Computed values

We ran transition-state theory on r2SCAN+rVV10 (no better than guessing on published processes) on the initial uptake of MoCl5 after the inhibitor 1,2,4-triazole (100 Pa; a layer with a one-molecule gap in each cell wherever it stays) on bare W(110) versus amorphous Si3N4 with 4.3 NH2 and 4.3 NH per nm² (p_precursor = 10 Pa) (remark: this method missed its lab check on sticking probabilities; first steps on ideal surfaces, not a film's selectivity; one patch of a glass that a learned potential made; the slab has a lower form; this approach missed its lab check on selectivity; uptake on Si3N4 may be too high; uptake on W(110) may be too high) and found that its log10 of the uptake rate on W(110) over that on Si3N4 (250 °C) is 0.0, its log10 of the uptake rate on W(110) over that on Si3N4 (400 °C) is 0.1 and its log10 of the uptake rate on W(110) over that on Si3N4 (550 °C) is 0.5.